First-principles data

DFT-HSE06 run on CaInCuS3 (space group Cmcm) finished: theoretical smallest direct gap = 1.825 eV
MACE-MPA-0 (machine-learned potential) run on HgMg₅STe₅ (space group Pmm2) finished: lowest optical phonon at the zone centre (negative if imaginary) = 23.87 cm⁻¹
DFT-PBEsol run on AlGaMn₂ (space group P4/mmm) (remark: without LO-TO splitting) finished: top optical phonon = 320 cm⁻¹
DFT-PBEsol run on Ba₂CrNbO₆ (space group Fm3̄m), -0.8% uniaxial strain parallel to [111] (remark: not the ground state) finished: largest spin moment on one atom = 2.623 μB, magnetocrystalline anisotropy (positive for an easy axis) = 0.002 meV/atom, magnetocrystalline anisotropy per volume (positive for an easy axis) = 0.019 MJ/m³, orbital moment of the most magnetic element = -0.037 μB, energy relative to the unstrained cell = 0.751 meV/atom, uniaxial stress, positive in tension = -2.174 GPa
SevenNet-0 (machine-learned potential) run on Pd₃Si₄ (space group C2/m) finished: volume = 16.2 Å³ per atom
DFT-PBEsol run on CaLaPb₂Pd₂ (space group P3̄m1) finished: volume = 23.4 Å³ per atom
DFT-r2SCAN run on Cu₈V (space group I4/mmm) (remark: not the ground state) finished: volume = 11.9 Å³ per atom
DFT-PBEsol run on EuCu2Ga2 (space group P4/nmm) finished: lowest optical phonon at the zone centre (negative if imaginary) = 45.77 cm⁻¹
rev-vdW-DF2 run on S₃Se₃TiZr₂ (space group R3) finished: energy of formation = -1.45 eV per atom
DFT-HSE06 run on Ir₈Mn (space group I4/mmm) finished: density of states within about 0.2 eV of the Fermi level = 0.575 states/eV per atom, spin polarisation near the Fermi level = -7.50 %, largest spin moment on one atom = 3.959 μB
DFT-r2SCAN run on HgLi₂S₂Se₂Si (space group Ama2) finished: mean electron mass = 0.19 electron masses
DFT-PBEsol run on BaLiS₃Y (space group P2₁/m) (remark: doubtful) finished: hole mass (harmonic mean over directions) = 1.004 m_e
DFT-PBEsol run on NiTa₇ (space group I4/mmm) finished: volume = 16.8 Å³ per atom
SevenNet-0+D3(BJ) (machine-learned potential) run on In2Ga3P5 (space group Cm), -2.4% uniaxial strain along [010] finished: energy relative to the unstrained cell = 2.978 meV/atom, uniaxial stress, positive in tension = -1.790 GPa
DFT-r2SCAN run on Li₃O₄Re (space group Imm2) (remark: doubtful) finished: hole mass (harmonic mean over directions) = 0.763 m_e
MACE-MPA-0 (machine-learned potential) run on Cd3AsCl2Br (space group Pm) finished: lowest optical phonon at the zone centre (negative if imaginary) = 25.21 cm⁻¹